Calculated properties

Q: What does PET-OMAD-S (machine-learned potential) give for the barium nitride hydride (11-20) surface in P-3m1 (5.8 Å slab)?
A: The surface formation energy is 0.57 J/m^2.

Task: estimate the r2SCAN result for the Ti2Nb2CN3 (1 1 0) surface in P4mm (4.3 Å slab).
Answer: surface formation energy 1.44 J/m^2

Q: What does PET-OMAD-S (machine-learned potential) give for the ScAu5 (10-10) surface in P-62m (4.3 Å slab)?
A: The surface formation energy is 1.27 J/m^2.

Q: What does PBEsol give for the La3IrAu (1 1 0) surface in Cmcm (11.9 Å slab)?
A: The surface formation energy is 0.99 J/m^2.

Q: What does PBEsol give for the Y2Pd2Au (1 0 0) surface in P4/mbm (7.4 Å slab)?
A: The surface formation energy is 1.42 J/m^2.

Task: estimate the PET-OMat-S (machine-learned potential) result for the SrAu5Ga (1 0 0) surface in I-4m2 (3.6 Å slab).
Answer: surface formation energy 0.73 J/m^2

Task: estimate the EAM (force field) result for the TiCu2Al (10-10) surface in P63/mmc (10.6 Å slab).
Answer: surface formation energy 1.57 J/m^2

Task: estimate the r2SCAN result for the (100) surface of RbK2PtO4 in I-4m2 (15.8 Å film).
Answer: surface formation energy 0.58 J/m^2